First-principles data

Crystal, Symmetry, Method, Result
PtFe₅, Cmmm, r²SCAN, Pt atomic magnetic moment μ(Pt) 0.58 μ_B
Ti₄Cu₃LaO₁₂, Im-3, r²SCAN+U, Cu atomic magnetic moment μ(Cu) 0.51 μ_B; O atomic magnetic moment μ(O) 0.05 μ_B
Pt₅MnSb, P4/mmm, r²SCAN, Mn atomic magnetic moment μ(Mn) 4.16 μ_B
Cu₄BrCl₅, Pmmn, r²SCAN+U, Br atomic magnetic moment μ(Br) 0.08 μ_B